DFT results

B-niobia (C2/c), substitutional Zn on the Nb site by hybrid DFT (HSE06) -> distance from the Zn atom to its nearest neighbour, O (charge +3) 1.91 Å, displacement of the Zn atom from the lattice site (charge +3) 0.57 Å, distance from the Zn atom to its nearest neighbour, O (charge +2) 1.91 Å, displacement of the Zn atom from the lattice site (charge +2) 0.66 Å, distance from the Zn atom to its nearest neighbour, O (charge +1) 2.00 Å, displacement of the Zn atom from the lattice site (charge +1) 0.41 Å